Simulation summary

TlBF4 (Pnma); HSE06 hybrid DFT; theoretical smallest valence-to-conduction band separation at the same k-point 6.85 eV
nickeline (NiAs) (P6_3/mmc), (10-11) surface plane, spin polarisation off; GGA-PBEsol; surface formation energy 0.98 J m-2
BaCaZn (Cmcm); r2SCAN+rVV10; magnetic moment per atom 0.00 μ_B/atom
SrCa2O3 (P-3m1); r2SCAN+rVV10; magnetic moment per atom 0.00 μ_B/atom
CsTl2Bi2Br9 (P-3m1); r2SCAN+rVV10; calculated density 5.44 g cm⁻³; energy relative to the most stable decomposition products 45 meV/atom; cohesive energy 2.74 eV/atom
Cs2GeSe3 (C2/m); r2SCAN meta-GGA; cell volume per atom 38.8 Å³/atom
CsK2 (Fd-3m), (311) surface plane; RPBE; work function φ 2.11 eV
CuIn2AsS2 (I-4m2); r2SCAN+rVV10; G-modulus 26 GPa; modulus of elasticity 69 GPa
alpha-Dy2S3; r2SCAN meta-GGA; calculated density 6.51 g cm⁻³; vs measured: density 6.5 g/cm³ (type A)
PbMgO3 (R3c), (11-20) surface plane; HSE06, as a correction to r2SCAN; EA (HSE06) 6.03 eV; E_vac − E_VBM (HSE06) 8.10 eV
V6O11 (P-1); a learned potential, on slabs that it relaxed and DFT didn't; average surface energy of the equilibrium crystal shape from slabs relaxed with a machine-learned potential rather than DFT 1.193 J m-2; relative area of the predominant {hkl} family on the equilibrium crystal shape (ECS), from MLIP-optimized slabs without DFT reoptimization 21 %; flatness of the Wulff polyhedron based on surface slabs relaxed only with a machine-learned force field 1.07; elongation of the Wulff construction from slabs optimized with a machine learning interatomic potential but not with DFT 1.29; Wulff shape sphericity (MLIP-relaxed slabs, no DFT relaxation) 0.92
AgBi24Sb7Se48 (Cm); r2SCAN+rVV10; G-modulus 9 GPa; modulus of elasticity 24 GPa